When the reaction Si2H6* → 2 SiH3* on Co/Si-terminated CoSi(100) precovered with 1.3 iPr-amd per nm² (1.56 nm² cell, iPr-amd: N,N'-diisopropylacetamidinate) is calculated with RPBE//rev-vdW-DF2 (remark: not checked against measurements; it may split as it lands), the ΔE of reaction with adsorbates at infinite separation is -0.73 eV.

When the reaction CH2CH* → C2H2* + H* on Si-terminated HfSi(210) (axes b < c < a) is calculated with optB88-vdW//rev-vdW-DF2 (remark: not checked against measurements), the ΔE of reaction with adsorbates at infinite separation is 0.31 eV.

We ran rev-vdW-DF2 on Si(CH3)3(OC(CH3)(CHC(CH3)(O)))* → acac* + Si(CH3)3* on Cu(111) (acac: acetylacetonate) (remark: not checked against measurements) and found that its ΔE of reaction with adsorbates at infinite separation is 0.55 eV.

When the ligand transfer F* + SiCl(CH3)3 → Cl* + SiF(CH3)3, which hands Cl to a top Ga atom (originally bonded to 5 F) on GaF3(01-12) at its fivefold site (2.01 nm² cell) is calculated with rev-vdW-DF2//r2SCAN+rVV10 (remark: not checked against measurements; the ligand ends on another atom), the energy of the separated products relative to the separated reactants is -0.60 eV and the energy change on desorption of the gaseous product is 0.65 eV.

When the SiF2CH3* fragmentation step giving CH3* + SiF2* on a CoSi2(110) slab with an Co/Si mixed termination is calculated with rev-vdW-DF2 (remark: not checked against measurements), the ΔE of reaction with adsorbates at infinite separation is 0.27 eV.

When the elementary step cyclo[C(CH2CH3)CH2CH2CH2CH2]* → cyclo[C(CH2CH3)CH2CH2CH2CH]* + H* on the Rh(100) surface is calculated with optB88-vdW//rev-vdW-DF2 (remark: not checked against measurements), the ΔE of reaction with adsorbates at infinite separation is -0.53 eV.

When the reaction SiH4* → SiH3* + H* on Ni/Si-terminated NiSi(111) precovered with 0.6 iPr-dad per nm² (1.54 nm² cell, iPr-dad: 1,4-diisopropyl-1,4-diazabutadiene) is calculated with RPBE//rev-vdW-DF2 (remark: not checked against measurements), the ΔE of reaction with adsorbates at infinite separation is -1.17 eV.

When the reaction ZrCl4* → ZrCl3* + Cl* on Al-terminated D023-ZrAl3(110) is calculated with rev-vdW-DF2 (remark: this method puts whole depositions too far uphill), the ΔE of reaction with adsorbates at infinite separation is 0.47 eV.

We ran optB88-vdW//rev-vdW-DF2 on Ir(cyclo-C(CH2)CHCHCHCH)* → Ir* + cyclo-C(CH2)CHCHCHCH* on Ir(100) (remark: this method puts whole depositions too far uphill; an adsorbate's ring lies on the surface, and has nearly left its metal) and found that its ΔE of reaction with adsorbates at infinite separation is -0.03 eV.

We ran r2SCAN+rVV10 on the reaction Hf-O + HBr → Hf-Br + H-O of one molecule with one Hf-O bond in HfSiO4 (amorphous) (arithmetic mean across 3 typical bonds) (remark: this method missed its lab check on reaction energies; a learned potential made the glass; the search is unsure in glasses with a metal; many such bonds gave no path; at some sites the attacked bond doesn't fully break) and found that its product-state energy with the free molecule plus empty glass as the zero of energy (negative = more stable) is 0.84 eV.

When the reaction Zr(cyclo[CCHCHCHCH])CpCl2* → ZrCpCl2* + cyclo[CCHCHCHCH]* on Si-terminated ZrSi2(021) (axes c < a < b) is calculated with RPBE//rev-vdW-DF2 (remark: this method puts whole depositions too far uphill), the ΔE of reaction with adsorbates at infinite separation is -0.38 eV.

We ran ωB97M-V//r2SCAN+rVV10 on the reaction O-H* + O-Ti(OMe)3* → (O)2Ti(OMe)2* + MeOH (later ligand exchange; following O-H* + Ti(OMe)4 → O-Ti(OMe)3* + MeOH; the grafted Ti is bonded to one O and one OH of the surface) on hydroxylated anatase TiO2(001), with 4.7 terminal OH per nm² (1.28 nm² cell) (remark: not checked against measurements) and found that its E_rxn to the isolated products, best site sampled is 0.85 eV.

We ran RPBE//rev-vdW-DF2 on the conversion of adsorbed Ti(N(CH3)2)2(NH3)Cl2 into adsorbed Ti(N(CH3)2)2(NH3)Cl plus adsorbed Cl on the (100) surface of TiN terminated by both N and Ti (remark: this method puts whole depositions too far uphill) and found that its ΔE of reaction with adsorbates at infinite separation is 0.66 eV.

When SiCl2I* → SiCl2* + I* on Si/Ti-terminated Ti5Si3(0001) is calculated with RPBE//rev-vdW-DF2 (remark: not checked against measurements; the program warned about an electronic state), the ΔE of reaction with adsorbates at infinite separation is -1.32 eV.

When dissociation of adsorbed CHCHCHCHC into adsorbed CHCHC and C2H2 on Si/Ti-terminated C54-TiSi2(131) (axis setting a < b < c) is calculated with RPBE//rev-vdW-DF2 (remark: not checked against measurements), the ΔE of reaction with adsorbates at infinite separation is -0.13 eV.

When the ligand transfer F* + SiCl(CH3)3 → Cl* + SiF(CH3)3, which hands Cl to a top Al atom (originally bonded to 3 O and 3 F) on surface-fluorinated α-Al2O3(0001), 15.3 F nm⁻² (1.37 nm^2 surface supercell) is calculated with r2SCAN+rVV10 (remark: not checked against measurements; a surface atom is also pulled from its site; the product has a lower form), the energy of the separated products relative to the separated reactants is 2.47 eV and the energy change on desorption of the gaseous product is 0.97 eV.

When the etch step SF4(g) → F (on 1 Ge) + SF3 (on 1 O) (SF4 breaking its S-F bond) on bare (110) surface of rutile GeO2 (supercell cross-section 1.07 nm²) is calculated with HSE06-D3(BJ)//r2SCAN+rVV10 (remark: not checked against measurements; sensitive to the slab's thickness), the energy of reaction (infinitely separated reactants to product) is -1.61 eV.

We ran optB88-vdW//rev-vdW-DF2 on HCOOH* dissociation to HCOO* + H* on O/Ru(10-15) with 8.9 O atoms/nm² (cell cross-section 1.35 nm^2) (remark: not checked against measurements; the search may have missed a lower arrangement of the layer) and found that its ΔE of reaction with adsorbates at infinite separation is -0.17 eV.

When the reaction SiH4* → SiH3* + H* on Ni-terminated δ-Ni2Si(100) (axes b < a < c) precovered with 5.7 Cl per nm² (1.05 nm² cell) is calculated with RPBE//rev-vdW-DF2 (remark: not checked against measurements), the ΔE of reaction with adsorbates at infinite separation is -0.09 eV.

When the etch step (*N)Si(OH)3 + H2O(g) + H2O(g) → *NH + H2O(g) + Si(OH)4(g) (H2O breaking the last Si-N back bond, with a second H2O as the proton's relay; once the site has reacted with 2 H2O) on amorphous Si3N4 surface terminated with 4.3 NH2 and 4.3 NH per nm² (reaction site: Si, initial bonds to O: 1.62, 1.64 and 1.64 Å, to N: 1.75 Å, bond broken: 1.75 Å, cell area: 1.16 nm²) is calculated with r2SCAN+rVV10 (remark: not checked against measurements; its edge-sharing tetrahedra may be unusually reactive; one patch of a glass that a learned potential made; one site of one small amorphous model; the surface is metastable, as it has a lower form), the E_rxn (non-interacting products minus non-interacting reactants) is 0.04 eV, the adsorbed product complex energy with respect to the isolated reactants is -1.69 eV and the product desorption energy (total for both gas molecules) is 1.73 eV.

When the etch step (*Ge)GeCl3 → *GeCl + GeCl2(g) (GeCl2 leaving; once the site has reacted with 2 HCl) on Si0.5Ge0.5(100)-2×1 with one Cl saturating the dangling bond of each dimer atom (reacting Ge with initial Ge–Cl 2.15, 2.15, 2.16 Å and Ge–Ge 2.49 Å, 2.15 Å and 2.49 Å bonds cleaved, 1.22 nm² supercell) is calculated with RPBE//r2SCAN+rVV10 (remark: not checked against measurements; includes the strain of a crowded layer; may include the relief of strain in an etched pit; one random arrangement of the alloy), the ΔE to the adsorbed products, before desorption is -0.72 eV.

When the etch step (*N)(*O)2Si(OH) + H2O(g) → (*O)2Si(OH)2 + *NH (H2O breaking the Si-N back bond) on amorphous Si2N2O with 1.7 NH2, 3.4 OH and 3.4 NH per nm² (at the Si that starts bonded to O at 1.62, O at 1.63, O at 1.63 and N at 1.71 Å, whose 1.71 Å bond breaks, 1.18 nm² cell) is calculated with RPBE//r2SCAN+rVV10 (remark: not checked against measurements; its edge-sharing tetrahedra may be unusually reactive; one patch of a glass that a learned potential made; one site of one small amorphous model; the surface is metastable, as it has a lower form), the energy of reaction (infinitely separated reactants to product) is 0.45 eV.

When the reaction O-H* + O-Fe(C5H5)* → (O)2Fe* + CpH (later ligand exchange; following O-H* + FeCp2 → O-Fe(C5H5)* + CpH; the grafted Fe is bonded to one O and one OH of the surface) on amorphous SiO2 with 4.1 OH per nm² (1.45 nm² cell) is calculated with RPBE//r2SCAN+rVV10 (remark: not checked against measurements; one patch of a glass that a learned potential made), the E_rxn to the isolated products, best site sampled is 0.81 eV.

When the reaction Si-N + H2 → Si-H + H-N of one molecule with one Si-N bond in a-SiCN:H with 21 at.% H (modeled as Si46N32C26H28) (arithmetic mean across 3 typical bonds) is calculated with rev-vdW-DF2 on r2SCAN+rVV10 geometries (remark: the same calculation in r2SCAN+rVV10 missed its lab check on reaction energies; the glass is a bond-switching model; this glass's gap and easiest reactions may be those of defects; many such bonds gave no path; at some sites the attacked bond doesn't fully break), the product-state energy with the free molecule plus empty glass as the zero of energy (negative = more stable) is 1.47 eV.

When CH2CCHCO* → CHCCHCO* + H* on Al/Ru-terminated RuAl(110) is calculated with rev-vdW-DF2 (remark: not checked against measurements), the ΔE of reaction with adsorbates at infinite separation is -0.62 eV.

We ran r2SCAN on r2SCAN+rVV10 geometries on the reaction W-O + H2 → W-H + H-O of one molecule with one W-O bond in WO3 (amorphous) (arithmetic mean across 3 typical bonds) (remark: the same calculation in r2SCAN+rVV10 missed its lab check on reaction energies; a learned potential made the glass; its cells are open ones, with large voids; the search is unsure in glasses with a metal; reducing the cations instead may be far more favourable; at some sites the attacked bond doesn't fully break) and found that its product-state energy with the free molecule plus empty glass as the zero of energy (negative = more stable) is 0.85 eV.

We ran rev-vdW-DF2 on the reaction IrF* → Ir* + F* on Al/Ir-terminated IrAl(110) precovered with 15.6 Al per nm² (cell cross-section 1.02 nm^2) (remark: this method puts whole depositions too far uphill; the surface itself rearranges) and found that its ΔE of reaction with adsorbates at infinite separation is -0.76 eV.

When the reaction Ta-N + HCl → Ta-Cl + H-N of one molecule with one Ta-N bond in Ta3N5 (amorphous) (arithmetic mean across 3 typical bonds) is calculated with rev-vdW-DF2 on r2SCAN+rVV10 geometries (remark: the same calculation in r2SCAN+rVV10 missed its lab check on reaction energies; a learned potential made the glass; the search is unsure in glasses with a metal; many such bonds gave no path; at some sites the attacked bond doesn't fully break), the product-state energy with the free molecule plus empty glass as the zero of energy (negative = more stable) is 1.68 eV.

When the reaction H2O* + O* → 2 OH* on Al/Cu-terminated η2-CuAl(001) (axes b < c < a) is calculated with rev-vdW-DF2 (remark: not checked against measurements), the ΔE of reaction with adsorbates at infinite separation is -0.83 eV.

We ran r2SCAN on r2SCAN+rVV10 geometries on the reaction La-O + CH3OH → La-OCH3 + H-O of one molecule with one La-O bond in La2Si2O7 (amorphous) (one typical site: 2.74 Å bond, attacked La with 7 O neighbors, leaving O with 4 La neighbors, angles to the bond 94°, 105° and 133°) (remark: the same calculation in r2SCAN+rVV10 missed its lab check on reaction energies; a learned potential made the glass; other bonds change too; the search is unsure in glasses with a metal) and found that its product-state energy with the free molecule plus empty glass as the zero of energy (negative = more stable) is 1.09 eV.

When Al(CH3)F2* → AlF2* + CH3* on Al-terminated NiAl(100) is calculated with optB88-vdW//rev-vdW-DF2 (remark: this method puts whole depositions too far uphill), the ΔE of reaction with adsorbates at infinite separation is 0.16 eV.

We ran rev-vdW-DF2 on the reaction SiI2CH3* → CH3* + SiI2* on Si-terminated Mo5Si3(110) (remark: not checked against measurements) and found that its ΔE of reaction with adsorbates at infinite separation is -0.22 eV.